First-principles data

Q: What does DFT-PBEsol give for In2Ga4P5As in Cm (uniaxially strained by -2.4% along [100])?
A: The d_max from Ga to its first coordination shell is 2.414 Å and the mean lateral strain ε_lat is 0.613 %.

Task: estimate the DFT (LDA) result for an atomically thin sheet of TiSeTe.
Answer: density of states within about 0.2 eV of the Fermi energy 0.521 states/eV per atom